At the r²SCAN and r²SCAN+rVV10 level, SnZnSbAs (No. 160) shows a highest polar longitudinal frequency of 240 cm-1.